Within DFT (PBEsol), a neutral La vacancy in La2NbIr4Ge3 (P-4m2) (30-atom cell, from the pure elements) is found to have an energy of formation of 4.49 eV. Neutral interstitial N (N_i) in Al5 Pd1 (I4/mcm, no. 140) (48-atom supercell) was studied in r2SCAN meta-GGA, where its near-Fermi-level density of states (DOS, window half-width ≈ 0.4 eV) equals 0.242 states/eV per atom. The (100) surface of GaI2 (gallium(II) iodide) (C2, no. 5) (thickness t = 8.2 Å) was studied in PET-OMat-S (machine-learned potential), where its surface formation energy equals 0.02 J/m². Au substituting for Si (10-fold site) in Ta5Si3 (Fmmm) (1 in 12) was studied in PET-OMat-S (machine-learned potential), where its substitution energy E_sub equals 1.22 eV. Co4Pt3 (I4/mmm) was studied in r2SCAN meta-GGA, where its magnetic moment equals 1.24 μ_B/atom. Within HSE06 hybrid DFT, the (100) surface of PdAu (Pmma) (4.7 Å film) is found to have a calculated band-gap energy of 0.00 eV. Within HISS, a neutral Ge-on-Sn antisite (Ge_Sn) (site 5 of 5) in Ge9 Sn5 (Cm, no. 8) (42-atom supercell) is found to have a near-Fermi-level density of states (DOS, window half-width ≈ 0.4 eV) of 0.038 states/eV per atom. Within r2SCAN0, Se on the Br site (Se_Br) in Br2 I2 Pt1 (C2/m, no. 12) (substituted fraction x = 1/10) is found to have a net magnetic moment of the simulation cell (spin only) of 1 Bohr magnetons and a largest local spin magnetic moment μ_spin of 0.563 Bohr magnetons. Within HSE06 hybrid DFT, Cl6 Cs2 Li1 Rh1 (P-3m1, no. 164) is found to have a unit cell dimension a of 7.313 Å and a unit cell dimension c of 6.134 Å. A neutral Ta vacancy (site 2 of 3) in Ta3NbW2Ru2 (Pmm2) (32-atom cell, from the pure elements) was studied in DFT (PBEsol), where its energy of formation equals 4.12 eV. A neutral Au-on-S antisite (site 3 of 4) in AuAsS4 (P-1) (36-atom cell, from the pure elements) was studied in DFT-LDA (remark: doubtful: it includes the strain energy of another functional's geometry), where its energy of formation equals 1.23 eV. Within r2SCAN+D3(BJ), Ti substituting for Sc (site 3 of 4) in YSc7N8 (Pmmm) (1 in 14) is found to have a calculated max. energy gap near E_F of 0.223 eV and a calculated electronic gap between occupied and empty levels of 0.000 eV.